Calculated properties

Calculations on the second intermediate in the aqueous cleavage of the Si-Si bond of SiH(OH)-SiH2 in the ring SiH(OH)(SiH2)5 (a cluster model of amorphous silicon) by HF2⁻ (3 further explicit waters, etchant at 1 mol/L, associative path; at this point: with the bond broken and a new group on the center) with B3LYP-D4/C-PCM yield a silicon–silicon separation along the bond to the leaving group of 4.285 angstrom, a Si–F distance to the incoming group of 1.648 angstrom and an angle subtended at the central atom by the added group and the leaving group of 115 degrees.